Computed values

Crystal & Space group & System & Functional & Remark & Mean electron effective mass [m_e] \\
\hline
CaMgCdSb$_{2}$ & Cm & - & LDA & doubtful & 0.28 \\
Mg$_{2}$CdZnSe$_{4}$ & Cm & - & r2SCAN+D3(BJ)-ATM & - & 0.17 \\
BaSrO$_{4}$ & Pmmm & superlattice, 1/1 stacking & PBEsol & doubtful & 0.74 \\
KNa3S2 & P-4m2 & - & r2SCAN+D4 & - & 0.33 \\
Bi$_{4}$P$_{2}$Se$_{3}$S & Cm & - & r2SCAN & - & 0.22 \\
Cd$_{2}$GeTe$_{4}$ & I$\bar{4}$ & - & r2SCAN+rVV10 & - & 0.12 \\
LiAlS$_{2}$O$_{8}$ & C2/m & - & PBEsol & - & 0.59 \\
AcZn$_{2}$PAs$_{3}$N & Cm & - & EV93 & doubtful & 0.15 \\
Ir4Bi4TeSe3 & R3 & - & mBEEF & - & 0.22 \\
C$_{2}$INO & P$\bar{1}$ & - & rVV10 & - & 3.81 \\
Ba2Y2AgAuSe2Te4 & Amm2 & - & PBEsol & - & 0.60 \\
NaHClBr & Cm & - & PBEsol & - & 0.40 \\
HfHgSe$_{2}$ & P3m1 & - & TASK & - & 0.48 \\
SrSnF$_{6}$ & Fm$\bar{3}$m & - & PBEsol & - & 0.72 \\
Hf$_{2}$N$_{2}$S & I4/mmm & - & r2SCAN & doubtful & 0.35 \\
Al3GaInSb5 & #44 & - & rVV10 & - & 0.04 \\
WMoO$_{4}$ & R3m & - & r2SCAN & - & 0.63 \\
Rb2SiH6 & Fm-3m & - & r2SCAN & - & 0.45 \\
Li$_{8}$Po$_{3}$Te & Pm$\bar{3}$m & - & r2SCAN & - & 0.34 \\
HfGeO$_{4}$ & Cmmm & - & PBEsol & - & 0.34 \\
BeCdZn$_{2}$S$_{4}$ & R3m & - & MGGAC & - & 0.28 \\
In$_{2}$Ga$_{2}$AlSb$_{5}$ & I$\bar{4}$m2 & - & HISS & - & 0.06 \\
Ba3P2O2S6 & P-3m1 & - & PBEsol & - & 0.49 \\
CaBiAsO6 & P312 & - & LDA & - & 0.42 \\